{"formula": "LaCoRhAs2", "sg": "P4/nmm", "xc": "DFT (r2SCAN)", "Rh 4d-band center vs. EF (occupied states) [eV]": -2.77, "occupation n_4s per As atom": 1.5, "As 4s-band center vs. EF (occupied states) [eV]": -11.73, "occupation n_4p per As atom": 3.5, "As 4p-band center vs. EF (occupied states) [eV]": -4.14}
{"formula": "tetragonal ordered ScAs₀.₅P₀.₅", "sg": "P4/mmm, no. 123", "xc": "DFT (r2SCAN)", "P 3p-band center vs. EF (occupied states) [eV]": -2.57}
{"formula": "tetragonal GeNbTe", "sg": "P4/nmm, no. 129", "xc": "r²SCAN+rVV10", "Te 5s-band center vs. EF (occupied states) [eV]": -11.87, "occupation n_5p per Te atom": 4.2, "Te 5p-band center vs. EF (occupied states) [eV]": -3.53}
{"formula": "La2Ni3PdP4", "sg": "P-4m2", "xc": "DFT (r2SCAN)", "Pd 4d-band center vs. EF (occupied states) [eV]": -3.84, "occupation n_3p per P atom": 3.7, "P 3p-band center vs. EF (occupied states) [eV]": -4.20}
{"formula": "rhombohedral Y₈SiSe₄S₃", "sg": "R3̄m, no. 166", "xc": "DFT (r2SCAN)", "S 3p-band center vs. EF (occupied states) [eV]": -5.57}
{"formula": "monoclinic Y₄SiAs₂S", "sg": "P2/m, no. 10", "xc": "DFT (r2SCAN)", "As 4p-band center vs. EF (occupied states) [eV]": -2.48, "occupation n_3p per S atom": 4.8, "S 3p-band center vs. EF (occupied states) [eV]": -4.39}
{"formula": "monoclinic BiScS₂", "sg": "C2/c, no. 15", "xc": "r²SCAN+rVV10", "S 3p-band center vs. EF (occupied states) [eV]": -3.30}
{"formula": "monoclinic MgIn₂Bi₂", "sg": "Cm, no. 8", "xc": "r²SCAN+rVV10", "Bi 6p-band center vs. EF (occupied states) [eV]": -2.64}